Computed values

| Formula | Space group | Method | Result |
|---|---|---|---|
| AgGaSc₂ | P4/mmm | PET-OMAD-S (machine-learned potential) | polycrystalline shear modulus in the Voigt-Reuss-Hill approximation 33.63 GPa; isotropic Young's modulus in the Voigt–Reuss–Hill (VRH) scheme 88.77 GPa; C11 104.1 GPa; C12 66.37 GPa; C13 74.60 GPa; C33 99.91 GPa |
| ClHSZr | R3m | PET-OMat-S+D3(BJ) (machine-learned potential) | polycrystalline shear modulus in the Voigt-Reuss-Hill approximation 27.54 GPa; isotropic Young's modulus in the Voigt–Reuss–Hill (VRH) scheme 70.04 GPa; C11 179.7 GPa; C12 57.58 GPa; C13 8.22 GPa; C33 52.86 GPa |
| CaHfO₈V₂ | I4̄m2 | PET-OMAD-S (machine-learned potential) | polycrystalline shear modulus in the Voigt-Reuss-Hill approximation 53.80 GPa; isotropic Young's modulus in the Voigt–Reuss–Hill (VRH) scheme 143.6 GPa; C11 258.8 GPa; C12 56.43 GPa; C13 88.91 GPa; C33 336.6 GPa |
| Ag₄Au₁₀HfZr | Cmmm | SevenNet-l3i5 (machine-learned potential) | polycrystalline shear modulus in the Voigt-Reuss-Hill approximation 18.31 GPa; isotropic Young's modulus in the Voigt–Reuss–Hill (VRH) scheme 52.58 GPa; frequency of the highest optical mode at Γ in the computed cell 153.9 cm-1; formation energy referenced to the I4/mmm phases of ZrAu₅Ag₂ and HfAu₅Ag₂ -0.115 meV atom⁻¹; isotropic Poisson ratio (VRH) 0.435; polycrystalline longitudinal sound velocity 3.261 km s⁻¹ |
| Mn2Fe5Co | I4mm | MEAM (force field) | polycrystalline shear modulus in the Voigt-Reuss-Hill approximation 71.92 GPa; isotropic Young's modulus in the Voigt–Reuss–Hill (VRH) scheme 189.2 GPa; C11 289.8 GPa; C12 75.53 GPa; C13 143.6 GPa; C33 231.7 GPa |
| Ti4InGeN2 | P-6m2 | PET-OMAD-S (machine-learned potential) | polycrystalline shear modulus in the Voigt-Reuss-Hill approximation 88.60 GPa; isotropic Young's modulus in the Voigt–Reuss–Hill (VRH) scheme 221.7 GPa; C11 249.0 GPa; C12 81.06 GPa; C13 104.6 GPa; C33 261.4 GPa |
| GdPd₂Si | Pnma | SevenNet-0 (machine-learned potential) | polycrystalline shear modulus in the Voigt-Reuss-Hill approximation 32.28 GPa; isotropic Young's modulus in the Voigt–Reuss–Hill (VRH) scheme 88.77 GPa; isotropic Poisson ratio (VRH) 0.375; polycrystalline longitudinal sound velocity 4.212 km s⁻¹; transverse sound velocity vt of the polycrystalline aggregate 1.884 km s⁻¹; Debye characteristic temperature from elastic data 240.7 K |
| As₂BaNiV | I4̄m2 | MACE-MPA-0 (machine-learned potential) | polycrystalline shear modulus in the Voigt-Reuss-Hill approximation 34.34 GPa; isotropic Young's modulus in the Voigt–Reuss–Hill (VRH) scheme 88.64 GPa; C11 113.9 GPa; C12 40.06 GPa; C13 54.84 GPa; C33 107.8 GPa |
| Ba₃In₂Sn₃ | Cmcm | PET-MAD-S 1.6 (machine-learned potential) | polycrystalline shear modulus in the Voigt-Reuss-Hill approximation 16.29 GPa; isotropic Young's modulus in the Voigt–Reuss–Hill (VRH) scheme 41.61 GPa; isotropic Poisson ratio (VRH) 0.277 |
| BeHg₃Te₄ | P4̄3m | r2SCAN | polycrystalline shear modulus in the Voigt-Reuss-Hill approximation 17.72 GPa; isotropic Young's modulus in the Voigt–Reuss–Hill (VRH) scheme 46.90 GPa; C11 58.84 GPa; C12 36.88 GPa; C44 24.43 GPa; isotropic Poisson ratio (VRH) 0.323 |
| Hf₂PtSSe₄Te | Cm | PET-OMat-S+D3(BJ) (machine-learned potential) | polycrystalline shear modulus in the Voigt-Reuss-Hill approximation 22.64 GPa; isotropic Young's modulus in the Voigt–Reuss–Hill (VRH) scheme 56.28 GPa; frequency of the highest optical mode at Γ in the computed cell 314.1 cm-1; isotropic Poisson ratio (VRH) 0.243 |
| Co₄Ni | C2/m | MACE-MPA-0 (machine-learned potential) | polycrystalline shear modulus in the Voigt-Reuss-Hill approximation 111.2 GPa; isotropic Young's modulus in the Voigt–Reuss–Hill (VRH) scheme 283.8 GPa; isotropic Poisson ratio (VRH) 0.276; polycrystalline longitudinal sound velocity 6.341 km s⁻¹; transverse sound velocity vt of the polycrystalline aggregate 3.526 km s⁻¹; Debye characteristic temperature from elastic data 526.7 K |